Calculated properties

C replacing O in the TiN(001)/m-ZrO2(010)/TiN(001) stack with 5.5 additional O per square nanometre, at interface 1, 0.8 Å away from the last atomic plane of the electrode, bonded to 1×Ti and 2×Zr, 9.2×10¹³ cm⁻²
functional: DFT (r2SCAN)
remark: one site in one model; the defect moves or rebonds away from this site; includes another atom's leaving its site; includes a wider rearrangement of the stack; not checked against measurements
formation energy at the electrode's Fermi level (against graphite and O2 molecules): 4.63 eV